Calculated properties

- Ti2IrNiSi2 (space group P21/m): PBE ΔE$_f$ -0.9 eV per atom
- Nb$_2$C (space group P-3m1): PBE average volume per atom 14 Å³ per atom
- Ni$_3$CoSi$_8$ (space group Pm-3m), neutral v$_{Si}$, 24-atom cell: PW91 N(E) within ~0.4 eV of E$_F$ 0.277 states/eV per atom
- PtSnSe$_2$S$_2$, isolated sheet: PBEsol electron affinity χ 4.7 eV
- VFeSi$_2$ (space group P2$_1$): PBEsol closest atom–atom distance 2.230 Å
- NbTa$_2$K$_3$O$_9$ (space group P-3m1), neutral v$_{Ta}$, 30-atom cell: PBE highest spin magnetic moment among all atomic sites 0.834 μB
- Cs3BrI2 (space group P4/mmm), (110) surface, 6.3 Å film: SevenNet-0+D3(BJ) (machine-learned potential) E$_{surf}$ 0.2 J/m2
- ordered Hf$_{0.75}$Zr$_{0.25}$Se$_{1.25}$Te$_{0.75}$ (space group Pm), neutral Zr$_{Hf}$ (site 3 of 3), 24-atom cell: HSE06 calculated occupied-unoccupied gap 0.000 eV
- 1T-CrTe$_2$, isolated sheet, 3 layers: rev-vdW-DF2 N(E) within ~0.2 eV of E$_F$ 0.556 states/eV per atom, spin polarisation of the electronic states near the Fermi level 55.09 %, highest spin magnetic moment among all atomic sites 2.686 μB
- α-cristobalite SiO2 (space group P41212), (001) surface, 5.2 Å film: HSE06 calculated E$_g$ 5.0 eV [expt.: bulk SiO2 (quartz, P3121): band gap 9.0 eV (approximate)]
- WMoNbZr$_3$N$_6$ (space group Cm): optB88-vdW ΔE$_f$ -1.2 eV per atom
- shandite Sn$_2$Co$_3$S$_2$, Bi$_{Sn}$ (8-fold site), 1 in 8: PBEsol a-axis length 5.329 Å, c-axis lattice parameter 12.96 Å, average of the 8 shortest interatomic distances from the doping site 2.752 Å, relative change in volume per atom 1.277 %